Calculated properties

Compound  Symmetry  System  Theory  Remark  Work function φ [eV]  experiment
NbMo  -  (100) surface slab, ca. 8 Å thick  RPBE  -  3.56  -
ferrite (Fe)  -  (001) surface, 4.2 Å thick  r2SCAN+rVV10  -  3.77  work function 4.4 eV ((001) face, approximate value)
S-MgCuAl₂  -  (001) surface, 10.6 Å thick  DFT-PBEsol  -  4.21  -
orthorhombic CoNiF₄  Cmmm, orthorhombic  (010) surface, 10.0 Å thick  DFT-PBE  -  6.08  -
rock-salt YAs  Fm-3m  (001) surface, 5.8 Å film  DFT-PBEsol  -  3.84  -
CoB  Pnma  (010) surface, 4.6 Å film  WC  -  5.23  -
tetragonal FeCo₂Ni₃  P4mm, tetragonal  (110) surface, 6.9 Å thick  AM05  -  4.44  -
monoclinic ScMnAu₄  C2/m, monoclinic  (010) surface, 5.4 Å thick  DFT-PBE  -  4.16  -
LaNi2P2  I4/mmm  (100) surface, 5.9 Å film  DFT-PBEsol  doubtful: this method may have relaxed the cell to another structure than the given one  3.74  -
orthorhombic PtNiSi₂  Pmc2₁, orthorhombic  (010) surface, 17.6 Å thick  r2SCAN+rVV10+SOC  -  4.80  -
C54 TiGe₂  -  (010) surface, 8.5 Å thick  vdW-DF2  -  4.46  -
ScHf5  P-62m  (10-10) surface, 14.3 Å film  DFT-r2SCAN  -  3.25  -
hexagonal TiPdGe  P6̄2m, hexagonal  (101̄0) surface, 3.8 Å thick  DFT-PBEsol  -  4.67  -
Hf2TiC3  I4/mmm  (110) surface, 6.8 Å film  DFT-PBEsol  -  4.11  -
monoclinic HfSnSe₂Te₂  Pm, monoclinic  two-dimensional crystal, 2-layer slab  PBE+D3(BJ)  doubtful  5.05  -
Ni2GeSi  P21/m  (010) surface, 3.4 Å film  DFT-PBEsol  -  4.60  -